Simulation summary

An ordered monolayer of the phosphonic acid C11H25O3P (R-PO(OH)2 → RPO3H* + ½ H2, R = undecyl) on (111) face of bare rhodium (3.22 molecules per nm², 1 per cell) was studied in optB88-vdW on rev-vdW-DF2 geometries (remark: this kind of calculation missed its lab check; such changes were mostly too negative; noisy by about 0.05 eV), where its ΔWF upon coating equals -1.28 eV.
Within HSE06, diffusion of interstitial Mo in tetragonal GeO₂ (path: the lowest for long-range travel along one line, charge +2) (remark: a rival form or path lies close; the supercell may bias an open shell's anisotropy; not checked against measurements) is found to have a dE_m/dε for in-plane biaxial strain, (001) plane (ε > 0 in tension) of -87 meV/%, a minimum strain derivative of the migration barrier over orientations, uniaxial stress along [100] (tensile strain positive) of -66 meV/% and a max. dE_m/dε over orientations (uniaxial stress ∥ [100], tensile ε > 0) of 18 meV/%.